Simulation summary

## HgAg2GeSe3Te (Cm), (0 1 0)-oriented surface, 8.4 Å thick film
DFT (r2SCAN) results
CBM depth below vacuum: 4.40 eV

## YZn2Ge2 (Cmcm), (001) surface, 7.9 Å film
r2SCAN+SOC results
near-Fermi-level density of states (DOS, window half-width ≈ 0.2 eV): 0.382 states/eV per atom

## GaIn5P3As3 (Pm), point defect V_In^{0} (site 4 of 5), simulation box of 24 atoms
hybrid DFT (HSE06) results
theoretical maximum gap around the Fermi energy: 0.720 eV
theoretical energy separation between the highest filled and lowest empty states: 0.000 eV

## FrSnAs (P63mc), (10-10) surface, 3.7 Å film
r2SCAN+rVV10+SOC results
remark: doubtful: it includes the strain energy of another functional's geometry
γ_surf: 0.45 J/m^2

## WBaO4 (C2/c), point defect P_O, 1 of 16 replaced
hybrid DFT (HSE06) results
substitutional energy: 6.01 eV

## Mg7ReC12 (P1), middle pair
hybrid DFT (HSE06) results
theoretical energy separation between the highest filled and lowest empty states: 0.000 eV

## NpI3 (P63/m), (0001)-oriented surface, 9.1 Å thick film
LDA+U results
remark: not the ground state
magnetic moment: 1.00 μB/atom

## AlRh3 (I4/mmm), point defect Hg_Al, 1 of 8 replaced
r2SCAN+rVV10 results
near-Fermi-level density of states (DOS, window half-width ≈ 0.4 eV): 0.805 states/eV per atom